Calculated properties

formula	case	method	remark	result
gaseous BBr3(SMe2)⁺	doublet, in loosely held pieces, cation of: tribromo(dimethyl sulfide)boron	ωB97X-D3(BJ)	DFT may falsely share the charge between the ion's pieces	shortest B-Br distance 1.859 Å; B-S distance 3.733 Å
gaseous BBr3(OMe2)	name: tribromo(dimethyl ether)boron	ωB97X-D3(BJ)	-	shortest B-Br distance (center to ligand) 1.978 Å; longest B-Br distance (center to ligand) 1.991 Å; B-O distance 1.598 Å; smallest Br-B-Br angle 111 degrees; largest Br-B-Br angle 113 degrees; smallest Br-B-O angle 106 degrees
gaseous BBr3(OMe2)⁻	doublet, in loosely held pieces, anion of: tribromo(dimethyl ether)boron	ωB97X-D3(BJ)	-	shortest B-Br distance 2.024 Å; B-O distance 1.399 Å
gaseous BBr3(thf)⁺	doublet, cation of: tribromo(tetrahydrofuran)boron	ωB97X-D3(BJ)	-	shortest B-Br distance (center to ligand) 1.912 Å; longest B-Br distance (center to ligand) 2.063 Å; B-O distance 1.472 Å; smallest Br-B-Br angle 85 degrees; largest Br-B-Br angle 116 degrees; smallest Br-B-O angle 111 degrees